{"formula": "monoclinic HfO2", "case": "N–Sn defect pair (N_i–Sn_Hf), charge 0, spin 1/2, about C1 symmetry, nucleus: Hf with 7 O at 2.10 to 2.26 Å and 1 N at 2.25 Å, 2.25 Å from the atom with the most spin", "xc": "r2SCAN on HSE06 geometries", "Voronoi atomic spin population ρ [electrons]": 0.003}
{"formula": "Ta(CH3O)5 adsorbed on N-terminated ε-TaN(10-11)", "xc": "detailed balance with unit sticking on optB88-vdW//rev-vdW-DF2", "remark": "the same calculation in rev-vdW-DF2 missed its lab check on binding energies; some starts fell apart, so it may be short-lived", "log10 k_des(200 °C) in s⁻¹": -28.1, "log10 k_des(300 °C) in s⁻¹": -19.3, "log10 k_des(400 °C) in s⁻¹": -13.2}
{"formula": "gaseous Cr(CO)5(PF3)", "case": "name: pentacarbonyl(trifluorophosphine)chromium", "xc": "ωB97M-V//ωB97X-D3(BJ)", "Cr 3d character of the orbital vacated on vertical ionization [%]": 68, "O 2p character of the orbital vacated on vertical ionization [%]": 19, "C 2p character of the orbital vacated on vertical ionization [%]": 11, "RMS radius of the orbital vacated by vertical ionization [Å]": 1.7}
{"formula": "gas-phase abstraction from GeH4 by NH2 to form GeH3 and NH3", "xc": "transition-state theory with Eckart tunneling on ωB97M-V//ωB97X-D3(BJ)", "log10 of the reaction efficiency k/k_coll at 100 °C in the high-pressure limit": -3.8, "log10 of the reaction efficiency k/k_coll at 200 °C in the high-pressure limit": -3.5, "log10 of the reaction efficiency k/k_coll at 300 °C in the high-pressure limit": -3.2, "log10 of the reaction efficiency k/k_coll at 400 °C in the high-pressure limit": -3.0}
{"formula": "hydroxylated (0001) face of La2O3 in the hexagonal phase with an areal density of 10.0 OH per nm²", "case": "band of the bend of OH bonded to Hf and two La (the highest in wavenumber of 4 such; one mode per cell) at the reacting site before the step O-HfCl3* + H2O → O-HfCl2(OH)* + HCl (earlier: HfCl4 binds at O-H and loses Cl as HCl), A_cell = 1.2 nm²", "xc": "PBEsol", "remark": "such values missed their lab check in r2SCAN+rVV10; one of several forms of this termination", "wave number (harmonic) [cm⁻¹]": 817}
{"formula": "CTi", "sg": "Fm-3m, cubic", "case": "substitutional Os on the Ti site", "xc": "optB86b-vdW on r2SCAN geometries", "remark": "not checked against measurements", "heat of solution of osmium (references: bulk Os and bulk Ti) [eV]": 3.15}
{"formula": "Al4Sb3As", "sg": "P-43m", "case": "H on Sb's site, an ordered alloy", "xc": "DD-RSH-CAM", "remark": "spin-orbit coupling matters here, and is left out; a charge may not be stable", "(0/2-) level relative to the valence band maximum [eV]": 1.23, "(0/2-) level's depth below the conduction band minimum [eV]": 0.24}
{"formula": "substitutional gadolinium at the Zr site in the 180° polarization domain wall lying on (100) in Pca2_1 ZrO2", "case": "tetragonal motif maintained across the boundary, polar layers not offset, defect with charge -1 at (0, 0, 0) in the paraelectric parent cell, 51 Å² of boundary per defect, boundary motion via O ions shifting inside their own cation tetrahedra", "xc": "r2SCAN on r2SCAN+rVV10 geometries", "remark": "not checked against measurements; the fixed cell favours places midway through a step; depends on the cell's width; no true barrier, as the top lies below an end in this method; uncorrected for its images' field, which can attract the wall", "migration barrier for the domain-wall step through the defect, easier direction [eV]": -0.002, "activation energy for the domain wall to step through the defect (harder direction) [eV]": -0.001}
{"formula": "amorphous In-Ga oxide (In:Ga = 1:1)", "case": "O atom (bonded to 3 In and 1 Ga; 3.49 Å from the defect) at interstitial H (charge -1; as a hydroxyl; nearest metals Ga at 2.3 Å, Ga at 2.6 Å, In at 2.6 Å, Ga at 2.6 Å and In at 2.7 Å)", "xc": "r2SCAN", "remark": "such values missed their lab check; a learned potential made the glass; metals trap two of the electrons, and in HSE06 such forms are almost never as stable as charge +1; includes a lasting rearrangement of the glass", "oxygen-17 quadrupolar coupling C_Q [MHz]": 1.90, "electric field gradient asymmetry parameter": 0.58}
{"formula": "the reaction SiF2CH3* → CH3* + SiF2* on Co/Si-terminated CoSi2(110)", "xc": "harmonic transition-state theory on optB88-vdW//rev-vdW-DF2", "remark": "the same calculation in rev-vdW-DF2 missed its lab check on barriers", "log10(k_1/s⁻¹), forward step, T = 200 °C": 2.7, "log10(k_1/s⁻¹), forward step, T = 300 °C": 4.4, "log10(k_1/s⁻¹), forward step, T = 400 °C": 5.5, "base-10 logarithm of the per-site reverse rate constant in s⁻¹ at 300 °C and unit coverages": 7.0}
{"formula": "a-In-Zn-O (cation ratio In:Zn = 2:1)", "case": "O atom (bonded to 4 In at 2.19 to 2.27 Å), defect-free, melt-quenched sample 8", "xc": "r2SCAN", "remark": "such values missed their lab check; a learned potential made the glass", "oxygen-17 quadrupolar coupling C_Q [MHz]": 2.71, "electric field gradient asymmetry parameter": 0.39}
{"formula": "cleavage of NH* to H* + N* on Rh(211) predosed to a coverage of 9.4 NH/nm²", "case": "lateral cell area: 1.07 nm²", "xc": "r2SCAN+rVV10//rev-vdW-DF2", "remark": "the same calculation in rev-vdW-DF2 missed its lab check on clean surfaces' barriers; the slab's lower magnetic state isn't used", "energy barrier for the surface reaction from the adsorbed initial state [eV]": 0.72, "difference in gas-referenced transition-state energy between the covered and clean surfaces (covered − clean) [eV]": 0.99}
{"formula": "wurtzite-phase ZnO(10-10) carrying 3.0 terminal OH/nm², 3.0 bridging OH/nm² and 3.0 H2O/nm²", "case": "reaction O-H* + SiH2(NEt2)2 → O-SiH2(NEt2)* + HNEt2 (first ligand exchange), lateral cell area of 1.34 nm²", "xc": "HSE06-D3(BJ)//r2SCAN+rVV10", "remark": "r2SCAN+rVV10 missed its lab check on barriers; a higher saddle may lie on the way; a lower path may exist; crowded by its periodic images; the by-product is still bonded", "E_a,rev (from adsorbed products) [eV]": 0.13}
{"formula": "N_O point defect close to the interface of amorphous Al2O3 on amorphous InGaZn4O7", "case": "layer: amorphous Al2O3, distance from interface 1: 2.3 Å, bonded atoms: 4 Al", "xc": "TASK", "remark": "one site in one model; a metastable level in HSE06; the glass itself may hold the carrier; includes a wider rearrangement of the stack; not converged with the cell's size; the same calculation in HSE06 missed its lab check", "(+4/+3) charge transition level above the VBM of amorphous InGaZn4O7 [eV]": 0.91}
{"formula": "AlEt3 adsorbed on a free monolayer of WS2", "case": "intact molecule, surface coverage 0.72 nm^-2", "xc": "RPBE-D3//r2SCAN+rVV10", "remark": "not checked against measurements; counts from the monomer, though the vapour can be largely dimers", "adsorption energy, negative when adsorption is favourable [eV]": -0.86}
{"formula": "Al2MgO4 spinel", "sg": "Fd-3m, cubic", "case": "substitutional Ni on the Al site", "xc": "DD-RSH-CAM", "remark": "a further charge may be stable; this method missed its lab check", "most positive stable charge state [e]": 1, "lowest thermodynamically stable charge state [e]": -1}
{"formula": "gas-phase dissociative ionization e⁻ + CrO2(OiPr)2 → CrO2(OiPr)⁺ (rearranged) + OiPr + 2 e⁻", "xc": "r2SCAN-D4//ωB97X-D3(BJ)", "remark": "not checked against measurements", "thermochemical threshold at 0 K [eV]": 11.48}
{"formula": "CO adsorbate on Mo(110) precovered with acetylacetonate (acac) at an areal density of 2.3 nm⁻²", "case": "1.75 nm² cell, acac: acetylacetonate", "xc": "rev-vdW-DF2", "remark": "this method missed its lab check on clean surfaces; the layer has a lower arrangement that the search missed; the clean surface's cell may differ in width", "ΔΔE_ads vs. clean surface (positive = weaker binding) [eV]": -0.04}
{"formula": "fluorine interstitial in the subsurface region of ScSi(010) (Sc-terminated)", "case": "lattice axes ordered c < a < b, 1.7 F/nm², most favourable site in the top 2.15 Å", "xc": "rev-vdW-DF2", "remark": "run without spin, though it may be magnetic; metastable, as a structure with a displaced host atom lies lower", "height of F relative to the top atomic plane of the clean surface [Å]": -2.11, "nearest F–Si separation [Å]": 1.91, "nearest F–Sc separation [Å]": 2.14, "Bader charge of the fluorine atom [e]": -0.96}
{"formula": "reaction Hf(NH2)Cp2Cl* + H* → Hf(NH2)Cp2* + HCl* on Hf/N-terminated HfN(100)", "xc": "rev-vdW-DF2", "remark": "this method missed its lab check; the path may rise further; the barrier may be far too high, as the path may not begin at the reactant's lowest pose; only an estimate, as no saddle converged; a reactant or product has no intact minimum", "E_a relative to separately adsorbed reactants [eV]": 3.93}
{"formula": "an intermediate of the gas-phase ligand exchange MoBr4 + Al(CH3)3 → Mo(CH3)Br3 + Al(CH3)2Br", "case": "triplet, with both the old and the new bonds", "xc": "ωB97M-V//ωB97X-D3(BJ) (ωB97X-V for some structures)", "remark": "not checked against measurements", "H − H(separated reactants) at 298 K [kJ mol⁻¹]": -77.7}
{"formula": "SZn", "sg": "F-43m, cubic", "case": "Li_Zn at the perfect screw dislocation, Burgers vector 1/2⟨110⟩, line along ⟨110⟩, core structure: shuffle set, in the middle of a six-membered ring, one defect per 15.2 Å of line", "xc": "HSE06 on r2SCAN geometries", "remark": "not checked against measurements", "lowest-formation-energy charge state in the dislocation core, E_F at midgap [e]": -1, "most stable charge state in the bulk with the Fermi level at mid-gap [e]": -1, "charge transition level ε(0/-1) at the dislocation core, relative to the bulk VBM [eV]": 0.23}
{"formula": "β-N4Si3", "case": "Ge–C defect pair (Ge_Si–C_Si), μ_tot(q = 0) = 0 μB, μ_tot(q = -1) = 1 μB, q = 0 in a metastable atomic configuration", "xc": "HISS + one-dimensional multiphonon theory with HSE06 coupling", "remark": "from an extrapolated curve; such values missed their lab check badly, and real capture can be far faster", "electron trapping cross-section at room temperature, direct multiphonon mechanism, trap charge 0 before capture [cm²]": 2.1e-15}
{"formula": "bare Al(111)", "case": "reaction TiCl4 → TiCl3* + Cl* (dissociative adsorption), 1.10 nm² cell", "xc": "r2SCAN+rVV10", "remark": "this method missed its lab check on barriers; a structure isn't fully relaxed", "activation energy with respect to the adsorbed reactant [eV]": 0.24, "relative energy of the transition state (zero = separated reactants) [eV]": -0.91, "reverse barrier height E_b,rev [eV]": 0.05, "overall activation energy, largest rise from any state to a later one [eV]": 0.24}